First-principles data

Al8Cu2Co(0 0 1) surface in C2/m, 14.9 Å thin film by DFT (r2SCAN) → D(E) averaged from about 0.2 eV below to about 0.2 eV above EF 0.323 states/eV per atom
Al2Ga2Mn3, thin (100)-oriented layer, film thickness ~8 Å, plane indexed on the ordered lattice, In replacing the outermost Al atoms by vdW-DF-cx → D(E) averaged from about 0.2 eV below to about 0.2 eV above EF 0.705 states/eV per atom, degree of spin polarisation around EF -4.69 %, largest atomic spin magnetic moment 2.915 Bohr magnetons
Au3Sn2Ge2 in C2/m by rev-vdW-DF2 → D(E) averaged from about 0.2 eV below to about 0.2 eV above EF 0.322 states/eV per atom
ordered Hf0.75Ti0.25P, thin (11-20)-oriented layer, ca. 7 Å thick by DFT (r2SCAN) → D(E) averaged from about 0.2 eV below to about 0.2 eV above EF 0.572 states/eV per atom
Zr2InAl in P4/mmm, (110) surface, 6.5 Å film by DFT (PBEsol) → D(E) averaged from about 0.2 eV below to about 0.2 eV above EF 0.985 states/eV per atom
CuPd6As in I4/mmm by DFT (PBEsol) → D(E) averaged from about 0.2 eV below to about 0.2 eV above EF 0.593 states/eV per atom, isotropic shear modulus μ (Hill approximation) 48.77 GPa, Young's modulus (Voigt–Reuss–Hill average) 134.8 GPa, C11 256.7 GPa, C12 128.5 GPa, C13 181.6 GPa
Au3Ca2Sr(1 1 0) surface in P4/mmm, 7.7 Å thin film by hybrid DFT (HSE06) (remark: doubtful) → D(E) averaged from about 0.2 eV below to about 0.2 eV above EF 0.615 states/eV per atom
B20 chromium monogermanide(0 0 1) surface in P213, 4.7 Å thin film by DFT (PBEsol) → D(E) averaged from about 0.2 eV below to about 0.2 eV above EF 0.757 states/eV per atom, largest atomic spin magnetic moment 0.000 Bohr magnetons
Ag8As(1 0 0) surface in I4/mmm, 13.0 Å thin film by DFT (r2SCAN) → D(E) averaged from about 0.2 eV below to about 0.2 eV above EF 0.339 states/eV per atom
Au2Pd2Mo in P-3m1 by BLYP → D(E) averaged from about 0.2 eV below to about 0.2 eV above EF 0.737 states/eV per atom
B2 thorium monoantimonide(1 1 0) surface, 8.1 Å thin film by r²SCAN+SOC → D(E) averaged from about 0.2 eV below to about 0.2 eV above EF 0.890 states/eV per atom
ordered Sn0.25Ge0.75 in Cmcm by vdW-DF3-opt1 → D(E) averaged from about 0.2 eV below to about 0.2 eV above EF 0.051 states/eV per atom
InRh2Ba in P63/mmc by HISS → D(E) averaged from about 0.2 eV below to about 0.2 eV above EF 0.595 states/eV per atom
AuPd, thin (100)-oriented layer, ~9 Å slab cut parallel to the {0001} planes of the hexagonal parent structure by TM → D(E) averaged from about 0.2 eV below to about 0.2 eV above EF 0.800 states/eV per atom
GaIn2Te2Se in I4mm by DFT (r2SCAN) → D(E) averaged from about 0.2 eV below to about 0.2 eV above EF 0.440 states/eV per atom
RhMo(1 1 0) surface in P4/mmm, 5.8 Å thin film by hybrid DFT (HSE06) → D(E) averaged from about 0.2 eV below to about 0.2 eV above EF 0.865 states/eV per atom
Al2Ag2Co(11-20) surface in R3m, 4.2 Å thin film by DFT (PBEsol) → D(E) averaged from about 0.2 eV below to about 0.2 eV above EF 0.765 states/eV per atom, degree of spin polarisation around EF -24.78 %, largest atomic spin magnetic moment 1.598 Bohr magnetons
PtRhScY(1 1 0) surface in P4mm, 4.7 Å thin film by DFT (PBEsol) (remark: doubtful) → D(E) averaged from about 0.2 eV below to about 0.2 eV above EF 0.714 states/eV per atom
Y6Mg2C in C2/m by OFR2 → D(E) averaged from about 0.2 eV below to about 0.2 eV above EF 0.852 states/eV per atom
Ga2Sr5(0 0 1) surface in C2/c, 12.1 Å thin film by DFT (r2SCAN) → D(E) averaged from about 0.2 eV below to about 0.2 eV above EF 1.091 states/eV per atom
SnIn2PdPt2Y3 in Amm2 by DFT (r2SCAN) (remark: doubtful) → D(E) averaged from about 0.2 eV below to about 0.2 eV above EF 0.434 states/eV per atom
HfGe in Cmcm by hybrid DFT (HSE06) → D(E) averaged from about 0.2 eV below to about 0.2 eV above EF 0.278 states/eV per atom, Fermi velocity averaged over the Fermi surface 4.836 10⁵ m/s
Pd2Nb, thin (010)-oriented layer, ca. 10 Å thick by HSE12 → D(E) averaged from about 0.2 eV below to about 0.2 eV above EF 0.466 states/eV per atom
ordered Cd0.8Hg0.2O(1 0 0) surface in C2/m, 14.4 Å thin film by optPBE-vdW → D(E) averaged from about 0.2 eV below to about 0.2 eV above EF 0.114 states/eV per atom
NiPd4Fe4(1 1 0) surface in I4/mmm, 11.4 Å thin film by DFT (r2SCAN) → D(E) averaged from about 0.2 eV below to about 0.2 eV above EF 0.680 states/eV per atom, degree of spin polarisation around EF -64.69 %, largest atomic spin magnetic moment 3.294 Bohr magnetons
CuNi2Ti(1 1 0) surface in P4/mmm, 8.6 Å thin film by r²SCAN+rVV10 → D(E) averaged from about 0.2 eV below to about 0.2 eV above EF 0.484 states/eV per atom
AuMgSr(0 0 1) surface in Pnma, 17.8 Å thin film by hybrid DFT (HSE06) → D(E) averaged from about 0.2 eV below to about 0.2 eV above EF 0.392 states/eV per atom
FeCr4Nb5(1 0 1) surface in P4/mmm, 9.0 Å thin film by DFT (PBEsol) (remark: doubtful) → D(E) averaged from about 0.2 eV below to about 0.2 eV above EF 0.964 states/eV per atom, degree of spin polarisation around EF 1.42 %, largest atomic spin magnetic moment 2.885 Bohr magnetons
Al2GaAuLa, thin (100)-oriented layer, t_film ≈ 9 Å, surface ∥ parent {100}_tet, Sn replacing the outermost Al by WC → D(E) averaged from about 0.2 eV below to about 0.2 eV above EF 0.432 states/eV per atom
BiLa3Se2(10-10) surface in P-3m1, 7.6 Å thin film by DFT (PBEsol) (remark: doubtful) → D(E) averaged from about 0.2 eV below to about 0.2 eV above EF 0.685 states/eV per atom
Al2Ni2Sc(1 0 0) surface in P4/nmm, 7.6 Å thin film by r²SCAN+rVV10 → D(E) averaged from about 0.2 eV below to about 0.2 eV above EF 0.503 states/eV per atom
VNbSi(0 0 1) surface in Pnma, 15.7 Å thin film by HSEsol → D(E) averaged from about 0.2 eV below to about 0.2 eV above EF 0.397 states/eV per atom